Computed values

Br₄TlY in #65 (under uniaxial strain of +2.25% in the [001] direction) was studied in HSE06@PBE, where its calculated direct band gap equals 4.041 eV.
Within GLLB-SC, Cd₂MgTe₄Zn in #8 (under uniaxial strain of +1% in the [001] direction) is found to have a calculated direct band gap of 1.851 eV.
Within HSE06@PBE, anatase-type O₂Sn (-3% (100) biaxial strain) is found to have a calculated direct band gap of 4.126 eV. In experiments on unstrained O2Sn (rutile, P42/mnm), the band gap is 3.7 eV.
half-Heusler FeSbTa (+3% strain along [110], no Poisson relaxation) was studied in GLLB-SC, where its calculated direct band gap equals 2.234 eV.
Within PBEsol, CaO₆SrTiZr in #216 is found to have a calculated direct band gap of 2.430 eV.
Within PBE, AlAs₃In₃P in #6 is found to have a calculated direct band gap of 0.197 eV.
GeO₄Si in #119 was studied in GW (G₀W₀@PBE), where its calculated direct band gap equals 6.598 eV.
Bi₂MgO₆Ti in #148 was studied in HSEsol, where its calculated direct band gap equals 3.742 eV.